Calculated properties

Compound	Symmetry	System	Theory	Density of states within about 0.2 eV of the Fermi level [states/eV per atom]
tetragonal Al4NP2Bi	P-4m2	on the lattice of Al4NP2Sb	BEEF-vdW	0.130